DFT results

Crystal & System & Theory & Remark & Monolayer formation energy per molecule from the uncoated substrate and the vapor (negative values favorable) [eV] & Substrate work function before coating [eV] \\
\hline
bare (111)-oriented copper surface & ordered monolayer of the phosphonic acid C11H23O3P (R-PO(OH)2 → RPO3H* + ½ H2, R = undec-10-enyl), 3.64 molecules/nm², 1 per cell & r2SCAN+rVV10 on rev-vdW-DF2 geometries & not checked against measurements & -2.47 & 4.95 \\